First-principles data

Fe3PtPd4 (space group Pmmm), on the lattice of Fe3PtNi4; DFT (PBEsol); mean distance to the nearest neighbour 2.479 Å; mean distance from the Pd site to its 12 nearest neighbours 2.529 Å
Hg₃SeTe₂ (space group I4̄m2), at p = 4 GPa; DFT (PBEsol) (remark: without LO-TO splitting); highest zone-center phonon frequency 172 cm-1
C12H11Cl3CoN6 (space group P-1), at 3 GPa; r²SCAN+D3(BJ); change in volume -13.57 %
GaSrSiH (space group P3m1), +2.4% biaxial strain in (101̄0), no Poisson relaxation; SOGGA (remark: doubtful: the gap is so narrow that the bands may be crossed or inverted); calculated smallest direct gap 0.906 eV
Sn₃In₃Pd₄ (space group Pm); DFT (PBEsol); volume 20.1 Å³/atom
LuOI (space group P4/nmm); rVV10; calculated band gap 3.10 eV
CaLa3Se4 (space group Cmmm); r2SCAN meta-GGA; volume 27.9 Å³/atom
C₁₀H₄F₂O₂Se (space group Pnma); rVV10; formation energy -0.30 eV/atom
L12 Pd₃Fe, at p = 7.5 GPa; DFT (PBEsol); density of states within about 0.2 eV of the Fermi level 0.899 states/eV per atom; spin polarisation near the Fermi level -52.02 %; largest spin moment on one atom 3.284 μB; vs expt.: Pd3Fe (Cu3Au type, Pm-3m) at ambient pressure: ordered moment 2.73 μB (for Fe, 300 K, neutron diffraction and magnetization)
MnSe (space group P3̄m1), (0001) plane strained biaxially by -1%; mTASK; largest spin moment on one atom 4.536 μB
ordered Ca₂PCl₀.₅I₀.₅ (space group R3̄m); PET-OMat-S+D3(BJ) (machine-learned potential) (remark: without LO-TO splitting); highest zone-center phonon frequency 318 cm-1
Al₄AgCoRu₃ (space group Fmm2), (001) plane strained biaxially by +3.6%; r2SCAN meta-GGA; volume 14.3 Å³/atom
Pd₂Co₇ (space group P3̄1m); DFT (PBEsol); density of states within about 0.2 eV of the Fermi level 0.910 states/eV per atom; spin polarisation near the Fermi level -69.23 %; largest spin moment on one atom 1.832 μB
SrH₂S₂ (space group P3̄m1); rVV10; elastic constant C33 20.94 GPa; elastic constant C44 7.63 GPa; Poisson's ratio (Hill average) 0.316
BS (space group Fmm2), on the lattice of BSe; HSEsol; calculated band gap 2.45 eV; vs expt.: BS (rhombohedral (r-BS), R-3m): optical gap 3.1 eV (powder, absorption onset at 400 nm, p-type, UV-vis absorption)
ReMoS₄ (space group P6̄m2), at p = 0.5 GPa; rev-vdW-DF2; volume 17.5 Å³/atom
Co₈Ti (space group I4/mmm), -2.4% [001] uniaxial strain; DFT (PBEsol); mean transverse strain 0.956 %
Zn5SeTe4 (space group I-4), on the lattice of Zn5STe4; HSE06 hybrid DFT; onset of strong absorption (10 per μm) 3.418 eV; reflectance at 589 nm 22.78 %; refractive index at 589 nm 2.826; extinction coefficient at 589 nm 0.001; refractive index at 193 nm 1.828; extinction coefficient at 193 nm 2.285
Mn3CoSn4 (space group P4/mmm); DFT (PBEsol); density of states within about 0.2 eV of the Fermi level 0.665 states/eV per atom; spin polarisation near the Fermi level -20.71 %; largest spin moment on one atom 3.154 μB; magnetocrystalline anisotropy (positive for an easy axis) -0.010 meV/atom; magnetocrystalline anisotropy per volume (positive for an easy axis) -0.100 MJ/m³; orbital moment of the most magnetic element 0.040 μB
Ni₂CoVSi₈ (space group R3̄m), at p = 6 GPa; DFT (PBEsol); volume 12.8 Å³/atom
Bi₈PdZnRh₂ (space group Pmmm); r2SCAN meta-GGA; volume 26.1 Å³/atom
Sc₂PSe (space group Pmmn); HSE06 hybrid DFT; lowest optical phonon at the zone centre (negative if imaginary) 102.8 cm⁻¹
MgZnSiAl2 (space group I4mm); r²SCAN+SOC; volume 17.6 Å³/atom
TiTa₂Si₃C₆ (space group P3m1); HLE17; calculated band gap 0.00 eV
Ga8TeSe4S3 (space group P3m1); PET-OMAD-S+D3(BJ) (machine-learned potential); lowest optical phonon at the zone centre (negative if imaginary) 14.02 cm⁻¹
RhIrMoTa (space group Pmmm); DFT (PBEsol); bulk modulus 298 GPa
Zr2PdSi2 (space group Immm); DFT (PBEsol); formation energy -1.02 eV/atom
Pd₂ZrMg (space group Fm3̄m); DFT (PBEsol); bulk modulus 135 GPa
PtCs₂As₂ (space group Cmcm); LC-ωPBE; calculated smallest direct gap 6.139 eV
GaMoHf₄ (space group P4/mcc); r²SCAN+rVV10 (remark: doubtful: it includes the strain energy of another functional's geometry); formation energy -0.17 eV/atom
NiFeF₆ (space group R3̄); DFT (PBEsol); formation energy -1.81 eV/atom
Cr₂PbO₅ (space group P2₁/m); r2SCAN meta-GGA (remark: not the ground state); shear modulus (Hill average) 41.22 GPa; Young's modulus (Hill average) 103.8 GPa; largest spin moment on one atom 1.608 μB; Poisson's ratio (Hill average) 0.260; longitudinal speed of sound in a polycrystal 4.530 km/s